[DFT (LDA)] MoTe2, 2D sheet, +1% biaxial strain in its plane (remark: without LO-TO splitting): highest optical phonon frequency at Γ = 300 1/cm